* gas-phase reaction AuMe(PEt3) → AuMe + PEt3: PBE0-D3(BJ) Au-P bond length to the leaving ligand in the reactant 2.291 Å, total Wiberg-Mayer bond order to the leaving ligand 0.49, relaxed force constant of the breaking bond 174 N/m, Bader charge of the leaving ligand in the reactant 0.36 e, electronic dissociation energy to unrelaxed fragments 218 kJ/mol
* amorphous multicomponent oxide with In, Ga and Zn cations in a mole ratio of 2:1:2, H atom (neighbours Zn at 1.57 Å (which has 3 O), Zn at 1.74 Å (3 O); nearest O at 2.23 and 2.72 Å) at an O vacancy holding one H (charge -1; as H on metal; the missing O was bonded to 1 In, 1 Ga and 2 Zn; nearest metals Ga at 1.5 Å, In at 1.9 Å, Zn at 2.2 Å, In at 3.0 Å and In at 3.6 Å): r2SCAN (remark: such values missed their lab check, which had only other elements; a learned potential made the glass; metals trap two of the electrons, and in HSE06 such forms are almost never as stable as charge +1) C_Q (e²qQ/h) of ²H 0.066 MHz, electric field gradient asymmetry parameter 0.58
* 0.25 ML O(fcc)/Ir(111)-(2×2), P atom (in HP; bonded to H, and to O and 2 Ir of the surface) of reacted PH3 (split into HP (on Ir and O), OH (with O from the slab, with no bond to the surface) and H (on Ir)), at a coverage of 0.98/nm²: PBEsol ΔSCF on r2SCAN+rVV10 geometries (remark: not checked against measurements; other products may be lower) XPS chemical shift of P 2p3/2 vs. P bonded to 3 H in PH3(g) (adsorbate-free surface work function added) -0.57 eV
* bare Ru(0001) slab, N atom (bonded to 3 C, and to Ru of the surface) of intact adsorbed NEt3, at a coverage of 0.99/nm²: PBEsol ΔSCF on r2SCAN+rVV10 geometries (remark: not checked against measurements) core-level N 1s binding-energy shift (relative to N bonded to 3 C in gaseous NEt3, after adding the adsorbate-free surface's work function) 0.80 eV
* (010) 180° DW in polar Pca21-phase HfO2, with the tetragonal pattern reversed and the polar layers shifted by half a cell, at -1% biaxial strain across the polar axis: r2SCAN+rVV10 (remark: not checked against measurements) calculated energy band gap (of a single domain, on the supercell's k-mesh) 4.99 eV, calculated energy band gap (with the walls, on the supercell's k-mesh) 4.17 eV, valence band edge relative to the single-domain value 0.55 eV, CBM shift with respect to the single domain -0.28 eV
* one Pb atom on defect-free freestanding single-layer 1T-HfSe2, in its adsorbed configuration: r2SCAN+rVV10 (remark: the spin state depends on the k-mesh) Hirshfeld-partitioned spin magnetization on Pb 0.04 μB, M_tot 2 μB
* gaseous MgMeCl, name: chloro(methyl)magnesium: binary-encounter-Bethe (BEB) theory on Hartree-Fock orbitals with an ωB97M-V threshold (remark: not checked against measurements) Maxwellian electron-impact ionization rate coefficient at T_e = 2 eV 2.5e-16 m³/s, Maxwellian electron-impact ionization rate coefficient at T_e = 3 eV 2.2e-15 m³/s, Maxwellian electron-impact ionization rate coefficient at T_e = 5 eV 1.4e-14 m³/s, Maxwellian electron-impact ionization rate coefficient at T_e = 10 eV 7.1e-14 m³/s
* third transition state in the aqueous cleavage of the Sn-O bond of Sn(OH)3-OZn(OH)(H2O)2 (a cluster model of an oxide of In, Ga, Zn or Sn, such as IGZO or ITO) by HF with H3O⁺, 3 further explicit waters, etchant at 1 mol/L, its parts already together, a path on which the metal first binds the new group; at this point: Sn-O breaks: B3LYP-D4/C-PCM Sn–O(leaving group) distance 3.272 Å, magnitude of the imaginary frequency ν‡ 92 cm⁻¹